Calculated properties

PET-MAD-S 1.6 (machine-learned potential) predicts that CdSi₄ (Fmmm) has a heat of formation of 0.4 eV per atom.
DFT (PBE) predicts that Co₂HfNiSi₄ (Pm) has a heat of formation of -0.4 eV per atom.
SevenNet-l3i5 (machine-learned potential) predicts that LaO₃Ti (P3m1) has a heat of formation of -2.9 eV per atom.
PET-OMat-S (machine-learned potential) gives CN₂NbW₂ (Cm) (ordered Cm structure with 67% unlike-atom pairs) a heat of formation of -0.4 eV per atom.